Simulation summary

the fcc Rh(111) / 12.4 Cl atoms per nm² / fcc Rh(111) junction (listed from the bottom up, close-packed rows parallel, the two leads twinned) was studied in DFT (PBEsol) (remark: the same calculation in r2SCAN missed its lab check; an idealized interface; a small or negative work is unsure), where its smallest work of separation among the possible fracture planes equals 0.03 J/m².
Within DFT (r2SCAN), the Σ17 (410)[001] symmetric tilt grain boundary in rutile TiO2 (remark: not checked against measurements; may depend on the cell's size) is found to have a work of separation of 0.89 J/m².
Within RPBE, the [001] symmetric tilt GB Σ13(510) of fcc-Au (remark: not checked against measurements) is found to have a work of separation of 1.02 J/m².
the Σ5 (210)[001] symmetric tilt grain boundary in rock-salt HfN was studied in RPBE (remark: not checked against measurements), where its work of separation equals 2.14 J/m².
the (21-34) twin boundary in hcp Ru was studied in DFT (PBEsol) (remark: not checked against measurements), where its work of separation equals 5.24 J/m².
the Σ19 (116)[1-10] symmetric tilt grain boundary in fcc Ir was studied in RPBE (remark: not checked against measurements; the cut leaves faces that lie above the crystal's plain ones; may depend on the cell's size), where its work of separation equals 4.14 J/m².
Within DFT (r2SCAN), the Σ35 (513)[11-2] symmetric tilt grain boundary in bcc Ta (remark: not checked against measurements; may depend on the cell's size) is found to have a work of separation of 4.07 J/m².
Within DFT (PBEsol), the (32-52) twin boundary in hcp Hf (remark: not checked against measurements; a lower structure may exist; the work of separation may be too high; may not be converged; may depend on the cell's size; the boundary is a wide layer) is found to have a work of separation of 3.46 J/m².